When HfSSe over ZrS2 (Se, Hf and S planes from the bottom up) under AbC AcB-to-AbC BaC sliding (sites labeled bottom to top, uppercase for anions and lowercase for cations, strained to the same lattice parameter) is calculated with rev-vdW-DF2 (remark: not checked against measurements; sensitive to the choice of valence shells), the Eb in AbC AcB stacking is 18.53 meV/Å^2, the sliding barrier out of AbC AcB stacking is 15.18 meV per unit cell, the Eb per area for sliding from AbC AcB stacking order is 1.304 meV/Å^2, the sliding barrier out of AbC BaC stacking is 9.54 meV per unit cell and the interlayer shear strength τs out of AbC AcB stacking is 287 MPa.

We ran optB86b-vdW on a 5-layer stack of WSe2 in AbA BcB AbA BaB AcA stacking (sites lettered from the bottom, anions in capitals) (remark: not checked against measurements; sensitive to the choice of valence shells) and found that its layer-layer binding energy per vdW interface is 24.98 meV/Å^2.